Calculated properties

At the r2SCAN level, CrNi15Cu4 in P4/mmm shows a net spin moment of 0.38 μB/atom.

According to r2SCAN, TiMoCrMn in F-43m has a net spin moment of 0.20 μB/atom.

According to r2SCAN, filled skutterudite YbFe4P12 has a net spin moment of 0.10 μB/atom.

At the r2SCAN level, V3Mn2Ni in P4/mmm shows a net spin moment of 0.30 μB/atom.

According to r2SCAN+U, RbBa2VF8 in P2/m has a net spin moment of 0.17 μB/atom.

According to r2SCAN, ScTi2Pd3 in Cmmm has a net spin moment of 0.04 μB/atom.

At the r2SCAN level, Hf4CoN2 in Cmcm shows a net spin moment of 0.00 μB/atom.

According to r2SCAN+U, monoclinic violet tungsten oxide has a net spin moment of 0.00 μB/atom.

At the r2SCAN level, Mn2Rh9Ir in P4/mmm shows a net spin moment of 0.00 μB/atom.

At the r2SCAN+U+rVV10 level, K3MgMn2Cl9 in P-3m1 shows a net spin moment of 0.00 μB/atom.

According to r2SCAN, VCoAs in Pnma has a net spin moment of 0.00 μB/atom.

According to r2SCAN, YMnRh2 in Fm-3m has a net spin moment of 1.17 μB/atom.

At the r2SCAN level, Ti8NiBi2 in C2/m shows a net spin moment of 0.00 μB/atom.

At the r2SCAN level, Y3Re2O10 in C2/m shows a net spin moment of 0.00 μB/atom.

At the r2SCAN level, FeNi5Zn2 in I4/mmm shows a net spin moment of 0.00 μB/atom.

At the r2SCAN+rVV10 level, CsZn2NpCl8 in R-3 shows a net spin moment of 0.33 μB/atom.

According to r2SCAN, FePd2Ag in P4/mmm has a net spin moment of 0.97 μB/atom.

At the r2SCAN level, RhPt6Ga in Fmmm shows a net spin moment of 0.10 μB/atom.

At the r2SCAN level, V5Fe6Al in Immm shows a net spin moment of 0.41 μB/atom.

According to r2SCAN, Ni5Rh6Cu in Immm has a net spin moment of 0.84 μB/atom.

At the r2SCAN level, La4AuGa in P21/m shows a net spin moment of 0.11 μB/atom.

At the r2SCAN level, BiScNpO6 in P-31c shows a net spin moment of 0.11 μB/atom.

According to r2SCAN+U+rVV10, K2NiBr6 in Fm-3m has a net spin moment of 0.01 μB/atom.

At the r2SCAN level, TlEu(SO4)2 in P2/c shows a net spin moment of 0.50 μB/atom.